Calculated properties

Compound	Space group	System	Method	Mean atomic volume [Å³/atom]
SrPdCu4	P-6m2	+1.5% biaxial strain in the (0001) plane	DFT-PBEsol	16.1
NaScAg₂Cl₆	#146	under an applied pressure of 6 GPa	MACE-MPA-0 (machine-learned potential)	21.5
KInC₂O₆	#148	-	MACE-MPA-0+D3(BJ) (machine-learned potential)	13.5
MnPt2Ni4	C2/m	-	DFT-r2SCAN	12.6
bulk Janus 2H-MoSSe	-	-	r2SCAN+rVV10	19.0
CsKS	#62	-	MS-PBEl	37.5
LiBa₂CuSb₂	#187	-	PET-OMat-S (machine-learned potential)	30.8
NbRuCo4	F-43m	-	MACE-MPA-0 (machine-learned potential)	12.4
MgNi₂Ga	#131	-	SOGGA	12.6
Nb2Ta3Mo4	P-3m1	-	HISS	16.6
Ni₄AgSe₈	#216	-	HISS	19.8
MnReB8	P2/m	-	DFT-PBEsol	7.7